When a Se-site vacancy in ZnMgSr₃As₂Se₂ (R3m) is calculated with r²SCAN+rVV10, against HSE06's band edges, the defect's donor level, below the conduction-band bottom is 0.38 eV and the defect's deepest level, from the nearer band edge is 0.38 eV.

We ran r²SCAN+rVV10 on Sb₈O₉ (C2) (no spin) and found that its density is 5.59 g/cm³ and its cohesive energy is 3.93 eV/atom.

We ran r²SCAN+U on Mn₂CaO₄ (P6̄) and found that its formation energy is -2.37 eV/atom.

When Rh₂TlO₄ (Pnma) is calculated with r²SCAN, the formation energy is -0.82 eV/atom.

We ran r²SCAN+rVV10 on HfGe₂O₆ (C2/c) and found that its electrons' distance to the next band at their edge is 1.87 eV, its holes' least distance to the next band, among the states near their edge is 0.04 eV, its hole mass in the lightest direction is 1.73 mₑ, its hole mass in the heaviest direction is 30.94 mₑ, its distance from the holes' edge to the other spin's is 0.00 eV and its holes' distance to the next band at their edge is 0.11 eV.

When Al₄La₅Br₄ (I4/mcm) is calculated with r²SCAN+rVV10, the density is 5.39 g/cm³, the energy above competing phases is -1 meV/atom, the cohesive energy is 4.51 eV/atom and the states at Fermi level is 0.48 per eV per atom.

We ran r²SCAN on a (130)-oriented surface of TaB (Cmcm) and found that its surface energy is 3.68 J/m2.

We ran HSE on V₂Ti₄O₁₃ (C2/m) and found that its computed least direct gap is 3.40 eV.